{"compound": "an O vacancy near the interface of amorphous Al2O3 on amorphous SiO2", "system": "1.2 Å into the amorphous Al2O3 from interface 1", "method": "HISS", "remark": "one site in one model; includes a wider rearrangement of the stack; an unsure charge correction; a lower structure may be missing; the same calculation in HSE06 missed its lab check", "thermodynamic charge-state transition energy (+2/0) measured from the valence band top of amorphous Al2O3 [eV]": 4.66}